Formula  Symmetry  Case  Functional  Remark  Result
rutile SnO2  P4_2/mnm  copper at an interstitial site (Cu_i), charge +2, 1 unpaired electron, no free-carrier scattering, 1e20 defects/cm³, averaged over directions  PBEsol (partly with r²SCAN force constants) + T-matrix and Boltzmann transport  the same calculation in r2SCAN missed its lab check on dopants that give free carriers; the defect's scattering is probably a little low; leaves out scattering by the defect's spin or reorientation  lattice thermal conductivity at 300 K (free paths limited by boundaries to 20 nm) 8.36 W/(m K); lattice thermal conductivity at 300 K (free paths limited by boundaries to 100 nm) 13.4 W/(m K); lattice thermal conductivity at 300 K (free paths limited by boundaries to 1000 nm) 19.1 W/(m K)
cubic BN  F-43m  beryllium–vacancy complex (Be_B–V_N), charge +1, spin 1/2, about C3v symmetry, nucleus: B with 3 N at 1.49 Å, with the most spin, mean of 3 alike  DD-PBE0 on HSE06 geometries  -  isotropic ¹¹B hyperfine coupling a 14.9 MHz; axial ¹¹B hyperfine coupling b (A∥ = a + 2b) 11.1 MHz; quadrupole coupling eQVzz/h of ¹¹B 3.47 MHz; net spin on the atom (in its Voronoi cell) 0.196 electrons
In-Ga-Zn oxide (amorphous, 4:1:1 metal atomic ratio)  -  In atom (neighbours O at 2.04, 2.09, 2.12, 2.16 and 2.37 Å; nearest metal In at 2.98 Å; 2.83 Å from the defect) at an O vacancy holding one H (charge 0; as H on metal; the missing O was bonded to 3 In; nearest metals In at 1.9 Å, In at 2.3 Å, In at 2.8 Å, In at 3.1 Å and Ga at 3.1 Å)  r2SCAN meta-GGA  a learned potential made the glass; the structure isn't a minimum in HSE06; this form is never the stable one in HSE06  net s spin on the atom (in its PAW sphere) 0.004 electrons; net p spin on the atom (in its PAW sphere) 0.003 electrons; net d spin on the atom (in its PAW sphere) 0.001 electrons
an O vacancy with added H near the interface of Al-doped HfO2/SiO2 on Si(001)  -  0.5 Å into the amorphous SiO2 from interface 2, the first interface of SiO2 with HfO2  r2SCAN meta-GGA  one site in one model; includes a wider rearrangement of the stack; not checked against measurements  binding energy (positive if bound) relative to a free H atom (charge +1 before and after) 4.94 eV; binding energy (positive if bound) relative to a free H atom (Fermi level at the VBM of Si) 2.74 eV; binding energy (positive if bound) relative to a free H atom (Fermi level at mid-gap of Si) 2.36 eV
ordered Hf0.5Zr0.5O2  Pc  tungsten–hydrogen complex (W_Hf–H_i), net spin 1 μB at charge 0 and 2 μB at charge -1, in a metastable form at charge 0  r2SCAN meta-GGA  such barriers missed their lab check, and real ones can be far lower  Marcus capture barrier (electron capture at charge 0) 0.01 eV
F dopant at the O site of amorphous Ga-Zn-O with cation ratio Ga:Zn = 1:2  -  at an O site originally bonded to Ga at 1.89 Å, Zn at 1.96 Å, Zn at 2.01 Å, Zn at 2.02 Å  r2SCAN meta-GGA  a learned potential made the glass; not checked against measurements; one site in one model  Fermi level, counted upwards from the conduction band minimum, at which the ion takes two electrons and parts into a neutral O vacancy and a distant ion (charge +1) 0.61 eV
transition state of the gas-phase ligand exchange MoO2(acac)2 + SiH(CH3)3 → MoH(O)2(acac) + Si(CH3)3(OC(CH3)(CHC(CH3)(O)))  -  singlet path; acac: acetylacetonate  ωB97X-D3(BJ)  -  Si-O distance (forming bond) 2.10 Å; Si-O Mayer bond order (forming bond) 0.42
CH3CH2OH* → CH2CH2OH* + H* on Rh(111) already carrying 3.0 × 10¹⁴ CH2CHCH2/cm²  -  1.01 nm² cell  optB88-vdW//rev-vdW-DF2  not checked against measurements  reaction energy (each species adsorbed separately) 0.34 eV
elementary step Ru(CH2CHCHCH2)(CO)3* → Ru(CO)3* + CH2CHCHCH2* on Ru(0001) in the presence of 1.9 preadsorbed CH2CHCHCH2 per nm²  -  1.59 nm² cell  harmonic transition-state theory on r²SCAN+rVV10//rev-vdW-DF2  the same calculation in rev-vdW-DF2 missed its lab check on clean surfaces' barriers; may be too fast, as any rise to the separated fragments isn't counted  log10 of the reaction probability per collision from the gas (300 °C, if the layer doesn't block it) 0.0
clean Pd(111) surface after uptake of 1.3 Br atoms/nm²  -  0.79 nm² cell  rev-vdW-DF2//r²SCAN+rVV10  its electronic state is in doubt; r2SCAN+rVV10 missed its lab check on level shifts; r2SCAN+rVV10's magnetism here may be an artefact  work function 5.41 eV; change in work function from the unmodified surface -0.09 eV
zircon-type HfSiO4  -  cobalt on the hafnium site (Co_Hf), charge -3, spin 1, about C2v symmetry, nucleus: Co with 6 O at 2.15 to 2.28 Å, part of the defect and with the most spin  DD-PBE0 on HSE06 geometries  -  net spin on the atom (in its Voronoi cell) 1.954 electrons
gaseous P(NMe2)2  -  name: bis(dimethylamido)phosphorus  G0W0@ωB97X-D3(BJ)//ωB97X-D3(BJ)  not checked against measurements  binding energy of occupied level 19 (counted from the highest, with levels of like energy grouped) 23.0 eV; binding energy of occupied level 20 (counted from the highest, with levels of like energy grouped) 27.7 eV; binding energy of occupied level 21 (counted from the highest, with levels of like energy grouped) 28.4 eV
the gas-phase dissociative ionization e⁻ + PtCl2(tmeda) → PtCl(tmeda)⁺ + Cl + 2 e⁻  -  tmeda: tetramethylethylenediamine  B2GP-PLYP-D3(BJ)//ωB97X-D3(BJ)  not checked against measurements  thermochemical threshold energy at 0 K 9.89 eV
cyclo[C(CH3)(SiCl)CHCHCHCH](ads) → cyclo[C(CH3)(Si)CHCHCHCH](ads) + Cl(ads) on Si-terminated ZrSi2(021), axes ordered c < a < b  -  -  RPBE//rev-vdW-DF2  -  activation barrier from the adsorbed reactant 0.12 eV
adlayer of acac on Ir(100)  -  1.86 nm² cell, acac: acetylacetonate  RPBE//rev-vdW-DF2  not checked against measurements  mean formation energy per adsorbate (0.5 per nm², against CH4(g), H2O(g) and H2(g)) 6.07 eV; mean formation energy per adsorbate (1.1 per nm², against CH4(g), H2O(g) and H2(g)) 6.06 eV; mean formation energy per adsorbate (1.6 per nm², against CH4(g), H2O(g) and H2(g)) 6.08 eV; mean formation energy per adsorbate (2.1 per nm², against CH4(g), H2O(g) and H2(g)) 6.25 eV; mean formation energy per adsorbate (2.7 per nm², against CH4(g), H2O(g) and H2(g)) 6.35 eV; mean formation energy per adsorbate (3.2 per nm², against CH4(g), H2O(g) and H2(g)) 6.87 eV
gas-phase silylation Ni(CH2CHCH2)Cp + SiHCl3 → Ni(SiCl3)Cp + CH3CHCH2  -  -  transition-state theory with Eckart tunneling on ωB97M-V//ωB97X-D3(BJ)  not checked against measurements; part of the path wasn't followed, so the barrier may be higher; needs a change of spin, so may be far slower  log10 of the rate constant in cm³ molecule⁻¹ s⁻¹ (100 °C, singlet path, high-pressure limit) -22.5; log10 of the rate constant in cm³ molecule⁻¹ s⁻¹ (200 °C, singlet path, high-pressure limit) -20.9; log10 of the rate constant in cm³ molecule⁻¹ s⁻¹ (300 °C, singlet path, high-pressure limit) -19.8; log10 of the rate constant in cm³ molecule⁻¹ s⁻¹ (400 °C, singlet path, high-pressure limit) -19.1
pristine Mo(110)  -  band of the rock of CH3 bonded to C (mixed with the twist of CH2 bonded to C and three Mo; the lower in wavenumber of 2 such; one mode per cell) at the reacting site before the step Et* + H* → C2H6 (earlier: C2H6 dissociates at a bond to H), 1.1 nm² cell  rev-vdW-DF2  not checked against measurements  infrared intensity (per cell, field normal to the surface) 0.0 km/mol
In-Ga-Zn oxide (amorphous, 3:1:2 metal atomic ratio)  -  O atom (bonded to 4 In; 3.72 Å from the defect) at an O vacancy (charge +2; the missing O was bonded to 1 In, 1 Ga and 1 Zn; nearest metals Zn at 1.8 Å, Ga at 2.0 Å, In at 2.6 Å, In at 3.3 Å and In at 3.4 Å)  HSE06 on r²SCAN geometries  such values missed their lab check; a learned potential made the glass; the structure isn't a minimum in HSE06  quadrupole coupling C_Q of ¹⁷O 5.35 MHz
adsorbed Ru(PF3)4 on Al/Ru-terminated RuAl(110)  -  -  optB88-vdW//rev-vdW-DF2  the same calculation in rev-vdW-DF2 missed its lab check; some starts fell apart, so it may be short-lived  formation energy (against Ru(s), HF(g), PH3(g) and H2(g)) -10.71 eV
m-HfO2(001) with 7.6 bridging OH nm⁻², after Br substitution of 1.9 OH nm⁻²  -  1.05 nm² cell  r²SCAN+rVV10  -  mean Br-Hf bond length (added Br bonded to 1 Hf) 2.681 Å
Ni2Al3  P-3m1  Sn on Al's site, the lowest of the inequivalent sites  optB86b-vdW on r²SCAN geometries  not checked against measurements  solution energy (against bulk Sn and bulk Al) 0.75 eV
bare (100) face of TiN  -  Cl atom (in Cl3Si; bonded to Si) of the adsorbed product of the step SiCl3* → SiCl2* + Cl* (earlier: Si2Cl6 dissociates at its bond to SiCl3; SiCl3 = trichlorosilyl), coverage 0.86 per nm²  PBEsol ΔSCF on r²SCAN+rVV10 geometries  not checked against measurements; the program warned about the relaxation's electronic state; the product may have lower forms; a charge-transfer final state, so the main line may lie higher  core-level Cl 2p3/2 binding-energy shift (relative to Cl bonded to Si in gaseous Si2Cl6, after adding the adsorbate-free surface's work function) -3.88 eV
HF attack on the Si-O bond of Si(OH)2-O in the Si(OH)2O(SiH2O)3 ring, a cluster model of SiO2, in water  -  3 further explicit waters, etchant at 1 mol/L, an alternative to the lowest path found, associative path  ωB97M-V/C-PCM//B3LYP-D4  this method missed its lab check  Gibbs energy barrier at 25 °C (largest rise from the reactants or any minimum reached first) 63.7 kJ/mol
gaseous Y(SH)  -  name: (sulfanyl)yttrium  G0W0@ωB97X-D3(BJ)//ωB97X-D3(BJ)  not checked against measurements  binding energy of occupied level 1 (counted from the highest, with levels of like energy grouped) 6.3 eV; binding energy of occupied level 2 (counted from the highest, with levels of like energy grouped) 9.6 eV; binding energy of occupied level 3 (counted from the highest, with levels of like energy grouped) 10.4 eV; binding energy of occupied level 4 (counted from the highest, with levels of like energy grouped) 13.6 eV; binding energy of occupied level 5 (counted from the highest, with levels of like energy grouped) 21.4 eV; binding energy of occupied level 6 (counted from the highest, with levels of like energy grouped) 33.9 eV